Computed values

Sr₄HfTiZr₂O₁₂ in P4/m was studied in DFT-PBEsol, where its formation enthalpy equals -3.39 eV atom⁻¹. A neutral Cuᵢ center in half-Heusler ScPdSb (cell size N_atoms = 24) was studied in DFT-r2SCAN, where its max. displacement of host atoms equals 0.041 Å. Within DFT-r2SCAN, a neutral V(Si) center (next to 3 Mo, 2 Nb and 9 Si) in Nb₂MoSi₆ in C222 (cell size N_atoms = 36) is found to have an average nearest-neighbor outward relaxation at the defect site of -0.044 Å and a max. displacement of host atoms of 0.183 Å. InGa₃Se₄ in P3m1 was studied in PBE+D3(BJ), where its theoretical largest eigenvalue gap in the neighborhood of the Fermi level equals 0.605 eV and its theoretical ε(lowest unoccupied) − ε(highest occupied) equals 0.605 eV. NaLiBa₅CaN₂ in Amm2 was studied in DFT-r2SCAN (remark: doubtful: it includes the strain energy of another functional's geometry), where its formation enthalpy equals -0.36 eV atom⁻¹. Within rSCAN, the (100) facet of In₂AlSb₃ in I4̄m2 (9.1 Å thick film) is found to have a CBM depth below vacuum of 3.94 eV. Within DFT-PBE, the (010) facet of WMo in Cmmm (6.8 Å thick film) is found to have an average nearest-neighbor distance of 2.688 Å, a slab thickness d between the centres of the outermost atoms of 4.343 Å and a shortest nearest-neighbor distance of 2.688 Å. A neutral Al vacancy (site 3 of 5) in WMoAl10 in P312 (36-atom cell) was studied in DFT (LDA), where its electronic density of states near the Fermi level (within about 0.4 eV) equals 0.287 states/eV per atom. Within PBE+D3(BJ), a sheet of Ti2N2ClBr in Pmm2 (3 layers) is found to have a cleavage energy E_cl of 0.30 J m⁻². Within PET-OMAD-S (machine-learned potential), a neutral V(Te) center (next to 2 Sn and 1 Zr) in a sheet of ZrSnTe₄ (36-site supercell, all Δμ = 0 relative to the elemental phases) is found to have a defect formation enthalpy ΔH_f of 0.52 eV. Within PBE0@PBE, the (110) surface of rock-salt CaO in Fm-3m (10.2 Å film) is found to have an ionization potential of 5.30 eV. Within DFT-PBEsol, a sheet of HfSSe in P3m1 (1 layer) (remark: doubtful: it includes the strain energy of another functional's geometry) is found to have a formation enthalpy of -1.45 eV atom⁻¹. Within DFT-r2SCAN, Co4Ni2PtCu5 in Pmm2 is found to have a magnetization M of 0.74 μB/atom. Within DFT-PBE, a (001)-oriented film of silicon(IV) oxide (roughly 9 Å in thickness, outermost O sites occupied by S) is found to have an ionization potential of 7.06 eV. Within HSE06@PBE, the (112̄0) facet of Mg₂PBr in R3m (16.9 Å thick film) is found to have a theoretical lowest direct bandgap of 1.591 eV. The (110) surface of VTaC2 in P4/mmm (8.6 Å film) was studied in r2SCAN+SOC, where its workfunction equals 3.78 eV. Within SevenNet-l3i5 (machine-learned potential), GaAlNP in P3m1 is found to have a mean atomic volume of 15.1 Å^3/atom. In the lab, bulk Cu2GeSe3 (Imm2) shows a band gap of 0.8 eV (thermal gap). The (100) facet of orthorhombic copper germanium selenide (8.0 Å thick film) was studied in DFT-PBEsol, where its theoretical band gap E_g equals 0.00 eV. Within HSE06@PBE, the (110) facet of GeSiO₄ in I4₁md (4.4 Å thick film) is found to have a theoretical lowest direct bandgap of 4.821 eV. HfTi₃N₄ in C2/m was studied in MACE-MPA-0 (machine-learned potential), where its formation enthalpy equals -1.78 eV atom⁻¹. Within DFT-r2SCAN, the (100) facet of Ga₂AlPAs₂ in I4̄m2 (5.9 Å thick film) (remark: doubtful: it includes the strain energy of another functional's geometry) is found to have a surface energy of 0.87 J m⁻². Within DFT-PBEsol, the (101) facet of RhPb₂ in I4/mcm (11.0 Å thick film) is found to have an electronic density of states near the Fermi level (within about 0.2 eV) of 0.644 states/eV per atom. Within DFT-PBE, hcp elemental potassium in P6₃/mmc (remark: doubtful) is found to have a unit cell dimension a of 4.675 Å, a c of 7.626 Å, an average nearest-neighbor distance of 4.672 Å and a shortest nearest-neighbor distance of 4.672 Å. Within DFT-PBEsol, a neutral Ta interstitial in Ta2O5 in Cm (42-atom cell, Ta-rich) is found to have a defect formation enthalpy ΔH_f of 2.18 eV. The (100) facet of TaW₂Mo₂ in C2/m (19.4 Å thick film) was studied in DFT-PBEsol, where its surface energy equals 3.78 J m⁻². An Au(Mg) center in MgCd₃S₄ in R3m (substitution level 1/4) was studied in DFT-PBEsol, where its unit cell dimension a equals 4.099 Å, its c equals 39.94 Å, its average nearest-neighbor distance at the 4-coordinate dopant site equals 2.473 Å and its relative change in mean atomic volume equals -0.208 %. Ge3N4 in I-43d was studied in LAK, where its theoretical largest eigenvalue gap in the neighborhood of the Fermi level equals 2.681 eV and its theoretical ε(lowest unoccupied) − ε(highest occupied) equals 2.681 eV. The (112̄0) facet of AlNbN₂ in R3̄m (5.7 Å thick film) was studied in DFT (LDA), where its average nearest-neighbor distance equals 1.968 Å, its slab thickness d between the centres of the outermost atoms equals 4.260 Å and its shortest nearest-neighbor distance equals 1.886 Å. Within DFT-PBEsol, the (100) surface of ZrTa4C5 in C2/m (4.6 Å film) is found to have an electronic density of states near the Fermi level (within about 0.2 eV) of 0.583 states/eV per atom. Mg₄Si₃GeN₈ in P1 was studied in PET-MAD-S 1.6 (machine-learned potential), where its modulus of rigidity (Hill average) equals 105.3 GPa, its E_Hill equals 261.4 GPa, its ω_max(Γ) of the simulation cell equals 922.8 cm-1, its MgGeN₂–MgSiN₂ mixing energy (Pna21 endmembers as reference) equals 2.407 meV per atom, its Poisson's ratio (Hill) equals 0.241 and its speed of sound (longitudinal, polycrystalline) equals 9.408 km s⁻¹. A neutral P-on-Ga antisite in CuAu-ordered Ga2PAs in P-4m2 (under +1% of biaxial strain in the (001) plane, 32-atom cell, from the pure elements) was studied in WC (remark: doubtful: it includes the strain energy of another functional's geometry), where its defect formation enthalpy ΔH_f equals 2.39 eV. The (111) facet of α-germanium (16.4 Å thick hydrogen-passivated film) was studied in DFT-r2SCAN (remark: doubtful: it includes the strain energy of another functional's geometry), where its surface formation energy with respect to the bulk and H₂ molecules equals 0.309 J m⁻².